Simulation summary

amorphous indium-zinc oxide (5:1 In:Zn), In atom (bonded to 6 O; 3.89 Å from the defect) at interstitial H (charge -1; as H on metal; nearest metals In at 1.8 Å, In at 2.2 Å, In at 2.8 Å, In at 3.0 Å and In at 3.3 Å) by r2SCAN (remark: such values missed their lab check, which had only other elements; a learned potential made the glass; the structure isn't a minimum in HSE06; usually not the lowest form at this charge; the sign means little, as η is near 1) -> quadrupole coupling C_Q of ¹¹⁵In -214 MHz, field-gradient asymmetry η 0.93
an O vacancy with added N near the interface of amorphous Al2O3 on ZnO(11-20), 0.5 Å into the ZnO from interface 1 by HISS (remark: one site in one model; includes a wider rearrangement of the stack; the same calculation in HSE06 missed its lab check) -> transition level above valence band of ZnO (+3/-1) 1.69 eV
gas-phase ion-pair formation e⁻ + Pd(OH)(dmap) → Pd(dmap)⁺ + OH⁻ + e⁻, dmap: 1-dimethylamino-2-propoxo by r2SCAN-D4//ωB97X-D3(BJ) (remark: not checked against measurements) -> thermochemical threshold energy at 0 K 8.02 eV
AlN, Zn_Al-Ga_Al associate, charge 0, spin 1/2, about Cs symmetry, nucleus: Al with 4 N at 1.89 to 1.90 Å, 2.89 Å from the atom with the most spin by DD-PBE0 on HSE06 geometries -> quadrupole coupling eQVzz/h of ²⁷Al 1.42 MHz, net spin on the atom (in its Voronoi cell) -0.003 electrons